Simulation summary

Zr3CoNiCuAl3 (P-6) by r2SCAN → Zr 4d PDOS at E_F (states/eV/Zr atom) 0.38, Co 3d PDOS at E_F (states/eV/Co atom) 0.29, Ni 3d PDOS at E_F (states/eV/Ni atom) 0.16, Cu 3d PDOS at E_F (states/eV/Cu atom) 0.081, Al 3p PDOS at E_F (states/eV/Al atom) 0.11
NaSn2VCl8 (P2/m) by r2SCAN+U+rVV10 → magnetic moment per atom 0.00 μB per atom